First-principles data

an extra Zn atom in amorphous W36Si14N50, relaxed from the largest voids, mean over sites
functional: r2SCAN
remark: a learned potential made the glass
Bader charge of Zn at its equilibrium site: 1.01 e
Bader volume of Zn at rest: 11.7 Å3
local magnetic moment of Zn in the relaxed position: 0 Bohr magnetons
first-neighbour distance of the Zn atom at its local energy minimum: 2.02 angstrom

tantalum(III) nitride (P-62m, hexagonal), Zn hopping between interstitial positions
functional: r2SCAN
QTAIM (Bader) net atomic charge of Zn at the saddle point: 0.18 e
m_Zn at the TS: 0 Bohr magnetons
transition-state relaxation volume: 17.1 Å3
shortest Zn–N separation in the transition-state geometry: 1.86 angstrom
shortest Zn–Ta separation in the transition-state geometry: 2.22 angstrom